| Crystal | Space group | System | Theory | Remark | Result |
|---|---|---|---|---|---|
| PbSiGe2 | P3m1, trigonal | - | PW91 | - | DOS at EF 0.231 states/eV per atom; avg. Fermi velocity vF 4.162 10⁵ m/s |
| Sn-Pb compound SnPb3 | P3m1, trigonal | 1 GPa | DFT-LDA | doubtful | DOS at EF 0.215 states/eV per atom |
| CoNiGeSi | P2_1, monoclinic | (100) plane strained biaxially by -1.5%, remaining dimensions unchanged | GGA-PBE | - | DOS at EF 0.468 states/eV per atom; energy relative to the unstrained structure 6.828 meV atom⁻¹; average in-plane stress (tensile positive) -6.133 GPa |
| γ'-MoC | P63/mmc | - | r²SCAN | doubtful | DOS at EF 0.330 states/eV per atom |
| Ti-Ta compound TiTa | Cmmm, orthorhombic | - | GGA-PBEsol | - | DOS at EF 1.786 states/eV per atom; avg. Fermi velocity vF 3.562 10⁵ m/s |
| MoReS2Se2 | P-6m2, hexagonal | - | PBE+D3(BJ) | - | DOS at EF 0.385 states/eV per atom; spin polarization around the Fermi energy -6.47 %; largest atomic spin magnetic moment 0.297 μ_B |
| MoN | P63/mmc | +2% biaxial strain in the (0001) plane, other dimensions held | GGA-PBEsol | - | DOS at EF 0.407 states/eV per atom; energy relative to the unstrained structure 19.55 meV atom⁻¹; average in-plane stress (tensile positive) 15.75 GPa |
| Pd-Hg-Ag compound Pd2HgAg | C2/m, monoclinic | (010) plane strained biaxially by +1% | r²SCAN | - | DOS at EF 0.433 states/eV per atom; energy relative to the unstrained structure 1.783 meV atom⁻¹; average in-plane stress (tensile positive) 1.854 GPa |